According to MACE-MPA-0 (machine-learned potential), CaOsRuO6 (space group P312) has a volume of 13.3 A^3/atom. At the r²SCAN+SOC level, the tantalum niobium tungsten silicide TaNbWSi6 (space group P2) shows a DOS near EF (about ±0.2 eV) of 0.263 states/eV per atom. According to PBEsol+D3(BJ), the magnesium silver chloride MgAgCl3 (space group R-3) (+1.5% biaxial strain in the (0001) plane) (remark: doubtful: it relaxed to a cell whose proportions differ from the given one's by over 8%) has a theoretical minimum direct band gap of 3.327 eV. At the MACE-MPA-0 (machine-learned potential) level, ordered Mg1.5Zn0.5SiO4 (space group Cm) (remark: without LO-TO splitting) shows an ω_max(Γ) of 813 1/cm. According to WC, the yttrium hafnium niobium oxide YHfNbO6 (space group P-31c) (remark: doubtful: it includes the strain energy of another functional's geometry) has a formation energy of -3.28 eV per atom. At the rVV10 level, Sn2SiS2Se4 (space group P3m1) (remark: without LO-TO splitting) shows an ω_max(Γ) of 415 1/cm. According to GGA-PBEsol, BeZn4S4Te (space group R3m) (-3.6% uniaxial strain along [11-20]) has a strain energy of 7.709 meV/atom and a uniaxial tensile stress (negative in compression) of -3.444 GPa. According to LDA, intermetallic Ti2Sn (space group P63/mmc) (remark: doubtful: the average over energy may be far from the value at the Fermi level itself, and can even change the other way) has a DOS near EF (about ±0.2 eV) of 0.671 states/eV per atom. According to SCAN+rVV10, Hf3VCN3 (space group Pmmm) (on the lattice of Hf3TiCN3) has a theoretical Eg of 0.00 eV. At the r²SCAN+D3(BJ) level, ordered W0.75Mo0.25O2 (space group Pmm2) shows a volume of 11.4 A^3/atom. According to PET-OMat-S (machine-learned potential), Cs2TlInCl4 (space group P2/m) has a bulk modulus K of 15 GPa. At the r²SCAN level, Rb2LiIrO6 (space group Fm-3m) shows an electron effective mass m* of 0.89 m0.